We ran r²SCAN on MoTaAlC in P63mc and found that its bulk resistivity at room temperature is 20.2 μΩ·cm.